Calculated properties

formula; symmetry; system; theory; remark; net magnetic moment μ [Bohr magnetons per atom]
α-FeF3; -; -; HSE06 hybrid DFT; not the ground state; 1.25
Mn3HgTe4; No. 1; -1.5% uniaxial strain along [010]; r2SCAN+rVV10; -; 0.00
CrPd3; No. 221; on the lattice of CrRh3; rVV10+SOC; -; 0.61
Sr2IrRuFe2Pb4; No. 21; -; HSEsol; -; 0.68
PdNi2Ga; P4/mmm; +0.8% biaxial strain in the (110) plane; HSE06 hybrid DFT; doubtful: it relaxed to a cell whose proportions differ from the given one's by over 8%; 0.35
CrCuTe4; No. 10; +3% biaxial strain in the (100) plane, other dimensions held; r2SCAN meta-GGA; -; 0.50
LaMnBiO6; No. 149; -; DFT (PBEsol); not the ground state; 0.33
ScFe2In; No. 225; -; HSE06 hybrid DFT; -; 1.33